DFT results

| formula | space group | system | method | remark | result |
|---|---|---|---|---|---|
| Ba3Be3As2PH3 | R3, #146 | - | HSE06 | - | θ_D from elastic constants 383.9 K |
| Ni2AgCuIn2 | P3m1, #156 | (11-20) surface, 6.5-Å-thick slab | TM | - | electronic DOS in a window of about ±0.2 eV centered on the Fermi energy 0.610 states/eV per atom |
| RhNiAl2 | - | (110) film, about 12 Å thick, with Ti for the outermost Al | r2SCAN | doubtful | electronic DOS in a window of about ±0.2 eV centered on the Fermi energy 0.550 states/eV per atom |
| Cd3Hg2SeTe4 | Imm2, #44 | - | MACE-MPA-0 (machine-learned potential) | - | bulk modulus 35 GPa |
| cubic dititanium carbide | - | Ge(Ti) defect, on 1 of 32 sublattice sites | r2SCAN+SOC | - | electronic DOS in a window of about ±0.4 eV centered on the Fermi energy 0.514 states/eV per atom |
| TaAlB | Cmcm, #63 | (100) surface, 6.6-Å-thick slab | r2SCAN | - | calculated band gap 0.00 eV |
| TiMo4S8Se2 | - | Re(Mo) defect (site 2 of 4) in a sheet, on 1 of 8 sublattice sites | HSEsol | doubtful | work function 5.59 eV |
| ZrAuAl2 | P4/mmm, #123 | Hg(Al) defect, on 1 of 16 sublattice sites | r2SCAN | doubtful | energy of substitution 1.00 eV |